DFT results

| crystal | symmetry | case | method | cell volume per atom [Å3/atom] |
|---|---|---|---|---|
| MgGa₂SSe₃ | P1 | uniaxial strain ε = +2% along [001] | r2SCAN | 24.9 |
| Mg₂Y₃ | P4/mmm | external pressure of 6 GPa | PBEsol | 24.4 |